1. InGaZnO4 in P2/m, Hf on In's site next to a vacancy of Ga, Ga and Zn ordered in rows, charge -2, on the In site with 6 O at 2.15 to 2.21 Å, atom: O with 1 Hf at 1.97 Å and 2 In at 2.12 to 2.15 Å, 2.0 Å from the defect: r2SCAN meta-GGA ground-state q_Bader(O) -1.24 e, change in O Bader charge relative to the perfect crystal 0.06 e
2. fluorinated (111) surface of cubic bixbyite In₂O₃ with 10.1 F atoms per nm², surface O atom (bonded to 3 In; 1.4 Å below the surface's top heavy atom; one of 3 alike): r2SCAN on r2SCAN+rVV10 geometries (remark: one of several forms of this termination) Bader atomic charge q(O) in the electronic ground state -1.21 e, Q_Bader of O (final state, incl. core-hole charge) -0.76 e, range of initial-state O 1s core-level shifts among like atoms (max − min) 0.53 eV
3. baddeleyite-type HfO₂, Zr-vacancy pair (Zr_Hf–v_O), charge 0, on the O site with 4 Hf at 2.14 to 2.25 Å: r2SCAN meta-GGA (remark: the vacancy's electrons may be shared out unevenly) O Bader charge (one atom, 2.8 Å from the defect center) -1.36 e, O Bader charge (one atom, 3.0 Å from the defect center) -1.30 e, net Bader charge of one oxygen atom located 3.1 Å from the center of the defect, for the lower-valued of 2 kinds of site there -1.38 e, Bader charge of one O atom 3.1 Å from the defect center (higher value of the 2 types at that distance) -1.30 e, O Bader charge (one atom, 3.3 Å from the defect center) -1.37 e, O Bader charge (one atom, 3.5 Å from the defect center) -1.30 e
4. alpha-Al₂O₃, C-H pair (C_O–Hᵢ), charge +3: r2SCAN meta-GGA O Bader charge (one atom, 3.3 Å from the defect center) -1.68 e
5. rutile GeO2 in P42/mnm, vacancy of Ge, charge -4: r2SCAN meta-GGA average Bader charge of 4 O atoms 2.0 Å from the defect center (lower-valued of 2 types at that distance) -1.27 e, mean net Bader charge of 2 oxygen atoms located 2.0 Å from the center of the defect (algebraically higher of 2 site types there) -1.20 e, average net Bader charge of 2 germanium atoms at a distance of 2.7 Å from the defect centre 2.58 e, average net Bader charge of 8 germanium atoms at a distance of 3.4 Å from the defect centre 2.56 e
6. clean (0001) surface of ruthenium, O atom (in C8H8O2Ru; bonded to C, and to Ru of the surface; one of 2 alike) of reacted tricarbonyl(1,3-cyclohexadiene)ruthenium (split into C8H8O2Ru (on Ru) and CO (on Ru)), coverage 0.99 per nm²: r2SCAN on r2SCAN+rVV10 geometries (remark: other products may be lower) Bader atomic charge q(O) in the electronic ground state -1.14 e, Q_Bader of O (final state, incl. core-hole charge) -0.76 e, increase in the adsorbate's Bader electron population with the core hole (an overestimate of the charge transfer) 0.85
7. (101) face of alpha-cristobalite (SiO₂) bearing 4.9 silicon-bonded CH₃ groups per square nanometer, O atom (in O3; bonded to O, and to Si of the surface) of reacted O3 (turned into CH3O3 (with CH3 from the slab, on Si)), coverage 0.61 per nm²: r2SCAN on r2SCAN+rVV10 geometries (remark: other products may be lower) Bader atomic charge q(O) in the electronic ground state -0.82 e
8. OH/H-terminated Si(100)-(2×1) (one of each per dimer, all OH on the same side of the dimer row), surface O atom (bonded to H, and to Si of the adsorbate; donating an H bond to O; 1.8 Å above the adsorbate-free surface's top heavy atom) beside reacted SiHCl3 (split into Cl2H2OSi (with OH from the slab, with no bond to the surface) and Cl (on Si)), coverage 0.85 per nm²: r2SCAN on r2SCAN+rVV10 geometries (remark: other products may be lower) Bader atomic charge q(O) in the electronic ground state -1.47 e, Q_Bader of O (final state, incl. core-hole charge) -0.88 e
9. additional O atom in a-TiSi, in one cell, at the highest saddle of the easiest endless path, with nearby atoms Si 1.70, Ti 2.05, Ti 2.21, Ti 2.44 Å away: r2SCAN meta-GGA (remark: a learned potential made the glass) Bader effective charge of O -1.55 e, partial atomic volume Ω_O (rough estimate) 3.8 Å^3, max. displacement u_max of the host atoms (reached by Si) 1.13 Å
10. HfZrO₄ in Pc, #7, W-vacancy pair (W_Hf–v_Hf), polar orthorhombic phase, Hf and Zr in alternate (001) planes, charge -2: r2SCAN meta-GGA O Bader charge (one atom, 1.0 Å from the defect center) -1.00 e, average net Bader charge of 2 oxygen atoms at a distance of 2.4 Å from the defect centre -1.23 e, O Bader charge (one atom, 2.5 Å from the defect center) -1.21 e, average net Bader charge of 2 oxygen atoms at a distance of 2.6 Å from the defect centre -1.29 e, average net Bader charge of 2 oxygen atoms at a distance of 3.1 Å from the defect centre -1.27 e, O Bader charge (one atom, 3.2 Å from the defect center) -1.27 e
11. clean RuAl(110), O atom (bonded to H, and to Al and 2 Ru of the surface) of intact adsorbed OH, coverage 1.00 per nm²: r2SCAN on r2SCAN+rVV10 geometries Bader atomic charge q(O) in the electronic ground state -1.40 e, Q_Bader of O (final state, incl. core-hole charge) -1.00 e, increase in the adsorbate's Bader electron population with the core hole (an overestimate of the charge transfer) 0.41
12. bare monoclinic ZrO2(-111), surface O atom (bonded to 3 Zr; 0.4 Å below the surface's top heavy atom; one of 6 alike): r2SCAN on r2SCAN+rVV10 geometries Bader atomic charge q(O) in the electronic ground state -1.32 e, Q_Bader of O (final state, incl. core-hole charge) -0.81 e